- bare Mo(110) surface, reaction Ru(tmm)(CO)3 → C7H5O3Ru* + H* (by C-H scission; Ru(tmm)(CO)3 = tricarbonyl(trimethylenemethane)ruthenium), slab cell with a surface area of 1.12 nm²: r2SCAN+rVV10 Bader charge of the reacting Mo atom at the transition state 0.30 e, Bader charge of the reacting C atom at the transition state -0.51 e, Bader charge of the reacting H atom at the transition state -0.15 e